Simulation summary

r²SCAN run on AcAl3 (P63/mmc, No. 194) finished: incompressibility = 62 GPa